First-principles data

TaNbC2 (P4/mmm) was studied in PET-OMAD-S (machine-learned potential), where its min. optical phonon freq. at Γ (imag. as negative) equals 132.1 1/cm.

VW2Ge2Si4 (Fmmm) was studied in PET-MAD-S 1.6 (machine-learned potential), where its min. optical phonon freq. at Γ (imag. as negative) equals 132.6 1/cm.

Within GGA-PBE, Ta4NbC5 (C2/m) is found to have a min. optical phonon freq. at Γ (imag. as negative) of 99.53 1/cm.

CdZn3O4 (Cm) was studied in GGA-PBEsol, where its min. optical phonon freq. at Γ (imag. as negative) equals 58.47 1/cm.

Ga2AlPSb2 (P3m1) was studied in GGA-PBEsol, where its min. optical phonon freq. at Γ (imag. as negative) equals 41.49 1/cm.

YSc4N5 (I4/mmm) was studied in PET-OMAD-S (machine-learned potential), where its min. optical phonon freq. at Γ (imag. as negative) equals 135.2 1/cm.

Within PET-OMat-S (machine-learned potential), HfTiN (Cmmm) is found to have a min. optical phonon freq. at Γ (imag. as negative) of 71.62 1/cm.

Within MACE-MPA-0 (machine-learned potential), Al3As2Sb (Imm2) is found to have a min. optical phonon freq. at Γ (imag. as negative) of 79.00 1/cm.